First-principles data

| compound | symmetry | case | method | remark | result |
|---|---|---|---|---|---|
| wurtzite Ga0.75Sc0.25N containing 8.33 at.% gadolinium relative to total cations | - | stress-free, one quasi-random Ga32Sc12Gd4N48 cell, uniform polarization reversal through the layered hexagonal structure | r2SCAN+rVV10 | not checked against measurements | transition-state energy for polarization switching, relative to the initial polar state 230.1 meV per formula unit; reaction energy of polarization switching, E_final − E_initial, without dopant rearrangement 9.5 meV per formula unit |
| amorphous In-Ga-Zn-O (In:Ga:Zn = 1:2:1) | - | O atom (bonded to 1 In, 1 Ga and 2 Zn; 3.85 Å from the defect) at interstitial H (charge +1; as a hydroxyl; nearest metals Zn at 2.5 Å, Zn at 2.5 Å, Zn at 2.5 Å, Ga at 3.2 Å and Ga at 3.2 Å) | LAK on r2SCAN geometries | such values missed their lab check; a learned potential made the glass | ¹⁷O quadrupolar coupling constant C_Q 2.75 MHz |
| bare monoclinic ZrO2(-111) | - | Cl atom (bonded to 2 Zr of the surface) of the adsorbed product of the step HfCl4 → HfCl3* + Cl*, coverage 0.75 per nm² | PBEsol ΔSCF on r2SCAN+rVV10 geometries | not checked against measurements; the product may have lower forms | Cl 2p3/2 CLS vs. Hf-bonded Cl in gas-phase HfCl4 -2.90 eV |
| In2O3 in the amorphous state | - | O atom (bonded to 3 In; 3.23 Å from the defect) at an O vacancy (charge 0; the missing O was bonded to 4 In; nearest metals In at 1.6 Å, In at 1.8 Å, In at 2.4 Å, In at 2.5 Å and In at 3.7 Å) | r2SCAN | not checked against measurements; a learned potential made the glass; with the core hole its sign may differ | ΔEB(O 1s, initial state) with respect to the pristine-film O average -0.31 eV; initial-state ΔBE(O 1s) vs. the same atom without the defect -0.05 eV |
| intralayer W_i in freestanding 1L-WS2 (2H, biaxial strain ε = −2%) | - | - | rev-vdW-DF2 | the same atoms are lower as another defect; not checked against measurements | neutral defect formation energy referenced to bcc W 6.09 eV; neutral defect formation energy (W-rich) 6.09 eV; neutral defect formation energy (S-rich) 8.54 eV |
| H–acac bond cleavage in adsorbed Hacac to give acac* and H* on the (111) face of Cu | - | Hacac: acetylacetone (enol), acac: acetylacetonate | harmonic transition-state theory on RPBE//rev-vdW-DF2 | - | lg(k_rev/s⁻¹) at 300 °C, site-normalised, unit coverages 5.2; log10 of the reactive sticking probability at 300 °C -18.9 |
| a free-standing (110) film of 4 cation layers cut from rutile (P42/mnm) TiO2 | - | 2×1 cell, with 5 H2O taken up on each face per 38 Å² cell | r2SCAN+rVV10 | not checked against measurements; these methods wrongly put other TiO2 phases below rutile | E − E(bulk P42/mnm rutile + free H2O) at 0 K -287.0 meV per cation |
| gaseous SiCl3(NH2) | - | name: aminotrichlorosilane | ωB97M-V//ωB97X-D3(BJ) | - | N 2p AO contribution to the ionized MO (vertical ionization) 73 %; Cl 3p AO contribution to the ionized MO (vertical ionization) 25 %; r_rms of the orbital vacated on vertical ionisation 1.7 Å |
| SiCl4 adsorbed on Ir(111) | - | - | RPBE//rev-vdW-DF2 | the same calculation in rev-vdW-DF2 missed its lab check | binding energy to the surface (negative if bound) 0.40 eV; formation energy (gas-phase references: HCl, SiH4, H2) -2.35 eV |
| I atom transfer from adsorbed SiI2N(CH3)2 to the Si-terminated NbSi2(10-12) surface, leaving SiIN(CH3)2* | - | - | rev-vdW-DF2 | this method missed its lab check | activation barrier relative to the adsorbed reactant 0.24 eV |
| bare Mo(110) | - | Cl atom (bonded to Ta, and to 2 Mo of the surface; one of 2 alike) of intact adsorbed TaCl5, coverage 0.89 per nm² | PBEsol ΔSCF on r2SCAN+rVV10 geometries | not checked against measurements; at best metastable, as a reacted form is lower | Cl 2p3/2 binding energy shift relative to Cl bonded to Ta in gas-phase TaCl5 (2.27 Å from its heavy neighbor), with the adsorbate-free surface's work function added -2.27 eV |
| Mo3Al | Pm-3n | free-standing (100) slab, 0.43 nm thick,, 3 atomic layers, both faces Al/Mo-terminated, 300 K, current along the less conductive in-plane <100> axis, by projection on atomic spheres | r2SCAN | magnetic here, unlike the bulk, perhaps spuriously; functionals differ widely on its moments | proportion of the total ballistic conductance G_bal on the Al and Mo atoms of plane 1 from the top 40.4 %; proportion of the total ballistic conductance G_bal in atomic plane 2 from the top (a plane of molybdenum) 15.2 %; proportion of the total ballistic conductance G_bal on the Al and Mo atoms of plane 3 from the top 44.4 % |